Computed values

r²SCAN+rVV10 predicts that GaCuGeSiP4 (I-4, tetragonal) has a magnetic moment of 0.00 μB per atom.
r²SCAN+rVV10 gives skutterudite Ir2Sn3Te3 (R-3, rhombohedral) a magnetic moment of 0.00 μB per atom.
r2SCAN predicts that CoMn5V4 (C2/m, monoclinic) has a magnetic moment of 0.49 μB per atom.
r2SCAN gives Zr2LuAs3 (Fmmm, orthorhombic) a magnetic moment of 0.00 μB per atom.